Calculated properties

the aqueous equilibrium [MoO2(OH)2(H2O)] + Cl⁻ + H⁺ ⇌ [MoO2Cl(OH)(H2O)2] was studied in LC-ωPBE-D3(BJ)/SMD//B3LYP-D4 with no outer waters and a literature proton hydration energy (remark: not checked against measurements, and ωB97M-V/SMD's mean absolute error on binding constants is 8.1 log units), where its base-10 logarithm of the equilibrium constant at 25 °C equals 5.6.

A fluorine-on-antimony substitution in zinc-blende aluminum antimonide (atoms exchanged with reservoirs of the pure elements) was studied in r2SCAN+rVV10 with HSE06 band edges (remark: not checked against measurements), where its E_form (EF at midgap) equals -1.56 eV and its most stable charge state with the Fermi level at midgap equals 0.00 e.

Within rev-vdW-DF2, the reaction Rh(CH2CHCHCH2)(Cp)* + O* → Rh(CH2CHCHCH2)* + cyclo[CH(O)CHCHCHCH]* on Rh(111) (remark: this method puts whole depositions too far uphill) is found to have a ΔE of reaction with adsorbates at infinite separation of 0.40 eV.

an adatom of Al on free-standing monolayer GaSe was studied in HSE (remark: such sites, shapes and spins missed their lab check), where its height of the Al atom above the outermost atomic plane (q = +1) equals 1.98 angstrom, its Al Bader charge, charge state +1 equals 0.79 e, its total magnetic moment (spin only) in charge state 0 equals 1 μB, its d(Al–Se) to the nearest neighbour at q = 0 equals 2.83 angstrom, its height of the Al atom above the outermost atomic plane (q = 0) equals 1.99 angstrom and its Al Bader charge, charge state 0 equals 0.69 e.

Within PBEsol (partly with r2SCAN force constants) + T-matrix and Boltzmann transport, a tungsten-on-gallium substitution in zinc-blende gallium phosphide (space group F-43m, no. 216) (charge state -1, free-carrier scattering neglected, defect concentration 1 × 10²⁰ cm⁻³, T = 300 K, RTA) (remark: the same calculation in r2SCAN missed its lab check on dopants that give free carriers; the defect's scattering is probably a little low; from a small supercell, whose images affect the defect strongly) is found to have a ν at 50% cumulative κL of 1.4 THz and a MFP below which phonons contribute 50% of the lattice thermal conductivity of 460 nm.

Within r²SCAN, Mo substituting for Al at the Σ5 (310)[001] symmetric tilt grain boundary in CsCl-type RuAl (1.18 solute atoms per nm²) (remark: the solute's site lies off the boundary plane) is found to have a minimum Mo–Ru separation of 2.53 angstrom, a minimum Mo–Al separation of 2.86 angstrom, a Q_Bader of solute Mo of 0.88 e and a solute-induced expansion normal to the boundary (relative to the clean boundary) of 0.04 angstrom.

gaseous InCl2(NEt2) (name: dichloro(diethylamido)indium) was studied in B2GP-PLYP-D3(BJ)//ωB97X-D3(BJ) (remark: not checked against measurements; the ion is at best metastable), where its adiabatic ionization potential equals 7.79 eV.

Within B3LYP-D4/C-PCM, the intermediate for Si-O bond breaking in wet etching of SiO2 by aqueous OH⁻ (cluster model Si(OH)2F-OSi(OH)3) (6 further explicit waters, etchant at 1 mol/L, associative path; at this point: adduct) is found to have a Si–O(leaving group) distance of 1.707 angstrom.

A vacancy of Mg in MgO (space group Fm-3m) (charge 0, spin 1, about D4h symmetry, nucleus: O with 6 Mg at 2.08 to 2.15 Å, 2.94 Å from the atom with the most spin, mean of 8 alike) was studied in r2SCAN on HSE06 geometries (remark: HSE06, which gave the structure, may spread the hole too far; in a test radical the isotropic part was over 25% off the all-electron value), where its ¹⁷O Fermi contact term equals -1.90 MHz and its anisotropic ¹⁷O hyperfine coupling constant b (A∥ = a + 2b) equals -2.94 MHz.

a Si DB (three C back bonds) with the DB atom replaced by Sb near the interface of SiO2 on the (0001) and (000-1) faces of 4H-SiC (0.8 Å from the SiO2/4H-SiC(0001) Si-face interface (interface 1), on the 4H-SiC side) was studied in HISS (remark: one site in one model; not checked against measurements), where its passivation reaction energy (negative if exothermic) exchanging atoms with rhombohedral Sb and Si (Fermi level at mid-gap of 4H-SiC) equals 1.08 eV.

Within PBEsol ΔSCF on HSE06 geometries, an O atom (bonded to 2 Si at 1.63 to 1.64 Å with an angle of 134°; 4.0 Å from the defect's centre; 2.5 Å into the amorphous SiO2 from the interface) at an O vacancy (charge 0; 5.6 Å into the amorphous SiO2 from the interface) in a stack of SiO2 on Si0.75Ge0.25(001) strained to Si (remark: atoms' shifts narrowly missed their lab check; one small model of the interface; the alloy is an ordered stand-in) is found to have an O 1s chemical shift from the average binding energy in the bulk-like region of the amorphous SiO2 in the absence of the defect of -0.10 eV, an O 1s initial-state shift with respect to the average binding energy in the interior of the amorphous SiO2 without the defect of 0.27 eV and a core-hole relaxation contribution to the O 1s chemical shift vs. the defect-free a-SiO2 interior average of -0.37 eV.

a Mo adatom on bare ZrN(100) was studied in RPBE (remark: the same calculation in r2SCAN+rVV10 missed its lab check on metal adatoms; the program warned about an electronic state), where its E_ads (vs. isolated atom, negative = bound) equals -2.370 eV.

the dissociation of adsorbed CO into C and O adatoms on Mo(110) with 8.9 preadsorbed C atoms per nm² (in-plane cell area 1.12 nm²) was studied in optB88-vdW//rev-vdW-DF2 (remark: the same calculation in rev-vdW-DF2 missed its lab check on clean surfaces' barriers; the layer has a lower arrangement that the search missed; the surface itself rearranges; the layer rearranges into a higher form than its reference, and a lower one may exist; may include a further rebuilding of the surface; any barrier to entering the layer is left out), where its Ea,app (from the gas-phase reactant) equals -1.50 eV.

Within HSE06 on r2SCAN geometries, a Zn atom (neighbours O at 1.92, 2.00 and 2.06 Å; H at 1.65 Å; nearest metal Zn at 2.81 Å; 1.65 Å from the defect) at an O vacancy holding one H (charge +1; as H on metal; the missing O was bonded to 1 In and 2 Zn; nearest metals Zn at 1.8 Å, In at 2.0 Å, Zn at 2.8 Å, Zn at 2.9 Å and Zn at 3.0 Å) in amorphous In-Ga-Zn oxide (In:Ga:Zn = 1:1:2) (remark: such values missed their lab check; a learned potential made the glass) is found to have a ⁶⁷Zn NMR quadrupolar coupling parameter C_Q of -22.2 MHz and an asymmetry parameter of the nuclear quadrupole interaction of 0.26.

the gas-phase dissociative ionization e⁻ + Si(SiMe3)Cl2 → Si(SiMe3)Cl + Cl⁺ + 2 e⁻ was studied in ωB97M-V//ωB97X-D3(BJ) (remark: not checked against measurements), where its thermochemical threshold at 0 K equals 16.66 eV.

Ge–Si bond cleavage in Ge(SiH3)(OH)2-SiH3 (SiGe cluster model) by HF with acetic acid in aqueous solution (associative mechanism, not the lowest pathway located, 3 additional explicit waters, preformed etchant complex at 1 mol/L) was studied in r2SCAN-D4/SMD//B3LYP-D4 (remark: this method missed its lab check; rough, as a constrained structure stands in for a saddle; ωB97M-V's barriers for Ge and SiGe are far above those from measured etch rates), where its activation free energy at 25 °C (largest rise from the reactants or any earlier minimum) equals 138.4 kJ/mol.